Computed values

formula & space group & method & formation energy per atom [eV/atom] \\
\hline
LiBe$_2$AlTe$_4$ & I$\bar{4}$2m & r2SCAN+rVV10 & -0.60 \\
Cu2MnGeS4 & Pmn21 & r²SCAN & -0.59 \\
V$_7$O$_8$ & C2/m & r2SCAN+U & -2.25 \\
ThTc2 & P63/mmc & r²SCAN & -0.13 \\